Computed values

| Compound | Symmetry | Case | Theory | Remark | Hole effective mass (harmonic mean over directions) [mₑ] |
|---|---|---|---|---|---|
| alpha-lithium aluminum oxide | - | - | LDA | - | 1.682 |
| ZnSiN2 | R3m | at 10 GPa | MS2 | - | 0.635 |
| Mg₃S₂Se | Cm | - | r2SCAN | doubtful | 0.839 |
| B₁₂PbGe | P4/mmm | - | PBE | doubtful | 0.397 |
| TaVO₅ | Pm | - | BLYP | - | 1.957 |
| Pb2HfSnO6 | P4/mmm | - | PBE | doubtful | 1.652 |
| MgZn₃Te₄ | P6₃mc | keeping the Zn₃CdTe₄ lattice | PBEsol | - | 0.268 |
| W₄Se₇Te | Cm | - | GFN1-xTB (tight binding) | - | 1.107 |